DFT results

Calculations on a (010)-oriented surface of BiMg₂O₂(PO₄) (space group Cmcm) (terminated by a half layer of O, with BiMg₂ beneath) with DFT-r2SCAN yield a surface energy of 1.25 J/m2.
Calculations on a (100)-oriented surface of Y₂RuZn₄ (space group P4/nmm) (terminated by 2 Zn, with Y₂Ru beneath) with DFT-r2SCAN yield a surface energy of 1.42 J/m2.
With DFT-r2SCAN, we obtain for a (0001)-oriented surface of anti-CdI2-type dititanium oxide (space group P-3m1) (terminated by a half layer of O, with Ti beneath) a surface energy of 1.81 J/m2.
With DFT-r2SCAN, we obtain for the (010) surface of Mn2Al13 (space group P-1) (ending in Al over MnAl2) a surface energy of 1.26 J/m2.